Simulation summary

Ti2Nb3Ru5 (100) surface [C2/m, monoclinic], slab thickness = 19.4 Å / SevenNet-l3i5 (machine-learned potential) / specific surface energy: 1.50 J m-2
ordered LaTe0.5Se0.25S0.25 [P2/m, monoclinic] / PBEsol / Debye temperature (elastic): 241.2 K